{"compound": "Co6Fe2Sc3Zr5", "space_group": "#5", "method": "DFT-r2SCAN", "magnetization M [μB/atom]": 0.27}